{"compound": "CaC2-III", "space_group": "C2/m", "system": "holes", "method": "r2SCAN + SOC", "Seebeck coefficient (1e+18 cm⁻³ doping, 600 K) [uV/K]": 819, "Seebeck coefficient (1e+19 cm⁻³ doping, 600 K) [uV/K]": 620, "Seebeck coefficient (1e+20 cm⁻³ doping, 600 K) [uV/K]": 422, "Seebeck coefficient (1e+21 cm⁻³ doping, 600 K) [uV/K]": 227}
{"compound": "VCrLi2O4", "space_group": "C2/m", "system": "at 600 K", "method": "r2SCAN+U", "single-grain lattice thermal conductivity κl (a axis, 100 nm grain) [W/(m·K)]": 2.6, "single-grain lattice thermal conductivity κl (b axis, 100 nm grain) [W/(m·K)]": 5.8, "lattice thermal conductivity along the c axis within a single 100 nm grain [W/(m·K)]": 4.9}
{"compound": "C8H16Au2N8Zn", "space_group": "C2/m", "system": "electrons", "method": "r2SCAN + SOC", "Seebeck coefficient (1e+18 cm⁻³ doping, 300 K) [uV/K]": -548, "Seebeck coefficient (1e+19 cm⁻³ doping, 300 K) [uV/K]": -351, "Seebeck coefficient (1e+20 cm⁻³ doping, 300 K) [uV/K]": -170, "Seebeck coefficient (1e+21 cm⁻³ doping, 300 K) [uV/K]": -16}
{"compound": "Ag3SnF7", "space_group": "Cm", "method": "r2SCAN", "ε_inf": 2.91, "ε_ion": 7.14, "refractive index": 1.71, "Δn": 0.006, "normal-incidence reflectance below the band gap": 0.068, "electronic polarizability αe [Å³ per formula unit]": 14.6}
{"compound": "Mg3Nb2O8", "space_group": "C2/m", "method": "r2SCAN", "O rms displacement from equilibrium along a, ⟨u_a²⟩^(1/2), at 298 K [angstrom]": 0.081, "O rms displacement from equilibrium along b, ⟨u_b²⟩^(1/2), at 298 K [angstrom]": 0.080, "r.m.s. amplitude of thermal vibration of O along the c-axis at T = 298 K [angstrom]": 0.081}
{"compound": "nalipoite (Li2NaPO4)", "method": "r2SCAN", "root-mean-square displacement of Na along one axis at 0 K [angstrom]": 0.068, "root-mean-square displacement of Li along one axis at 0 K [angstrom]": 0.080, "root-mean-square displacement of P along one axis at 0 K [angstrom]": 0.041, "root-mean-square displacement of O along one axis at 0 K [angstrom]": 0.059}
{"compound": "Zn3LaP3", "space_group": "P6_3/mmc", "method": "r2SCAN", "shortest Zn–P bond length [angstrom]": 2.34, "shortest La–P bond length [angstrom]": 2.96}
{"compound": "CaSnS2F", "space_group": "P4/nmm", "system": "at 600 K", "method": "r2SCAN+rVV10", "cubic anharmonic force as a percentage of the harmonic force at classical thermal displacements": 30, "100 × τ_4ph⁻¹/τ_total⁻¹ for heat-carrying modes": 18, "wave-like tunneling share of κL in percent": 11}